Computed values

regular Si atom (as a self-trapping site) near the interface of amorphous SiO2 on amorphous InGaZnO4 (model 2), 5.5 Å into the amorphous SiO2 from interface 1, at a site bonded to 4 O | HISS (remark: one site in one model; shallow levels aren't counted) | stable charge across the gap of amorphous InGaZnO4: 0.00 e